Calculations on interstitial Zn (Znᵢ) diffusion in α-quartz SiO₂ (path: the lowest for long-range travel along one line, charge 0) with r²SCAN (remark: not checked against measurements) yield a diffusion energy barrier of 0.15 eV. Calculations on the band of the antisymmetric Si-H stretch of SiH3 bonded to Si (2 modes per cell) at the reacting site after the step Si2H6(g) → Si2H5* + H* (at the two atoms of one dimer (bare Si and bare Ge)) on Si (001) (2×1 phase, H-capped elsewhere) (in-plane cell area of 2.4 nm²) with PBEsol (remark: not checked against measurements; the product may have lower forms; rough, from few k-points) yield an infrared intensity per cell, sum of the two in-plane polarizations of 140 km/mol. Calculations on an O atom (of a hydroxyl; neighbours Zn at 1.93 Å (which has 4 O), In at 2.08 Å (6 O); H at 0.986 Å; 0.99 Å from the defect) at interstitial H (charge +1; as a hydroxyl; nearest metals Zn at 2.5 Å, In at 2.6 Å, Ga at 3.0 Å, In at 3.0 Å and In at 3.2 Å) in amorphous InGaZnO4 with r2SCAN ΔSCF (remark: a learned potential made the glass; includes a lasting rearrangement of the glass; without the cell's charged background, about 0.2 eV higher per unit of positive charge) yield a XPS chemical shift ΔE_b of the O 1s level relative to its mean in the defect-free film of 0.97 eV. Calculations on CCCHCHC(C)CC adsorbed on Ru(10-15) with optB88-vdW//rev-vdW-DF2 (remark: the same calculation in rev-vdW-DF2 missed its lab check) yield a formation energy (reference species: CH₄(g), H₂(g)) of 8.68 eV. Calculations on a surface Hf atom (bonded to 7 O; 1.6 Å below the adsorbate-free surface's top heavy atom) beside intact adsorbed acetone on monoclinic HfO₂(-111) hydroxylated to 2.3 bridged and 2.3 terminal OH groups/nm² (coverage 0.76 × 10¹⁴ cm⁻²) with r2SCAN ΔSCF on r2SCAN+rVV10 geometries (remark: its lab check passed, but had no case like this; a bond of the surface opens; less sure for a transition metal in a compound) yield a Hf 4f7/2 core-level shift with respect to the substrate line of 0.28 eV, an initial-state contribution to the Hf 4f7/2 core-level shift relative to the substrate peak of 0.15 eV and a final-state relaxation term in BE(Hf 4f7/2) − BE(substrate Hf 4f7/2) of 0.13 eV.